* Ba15AgSn8Te24 (barium silver tin telluride) (P1): HSEsol atomic volume 39.5 Å^3/atom
* Y5S7 (yttrium sulfide) (C2/m): r2SCAN+rVV10 atomic volume 22.7 Å^3/atom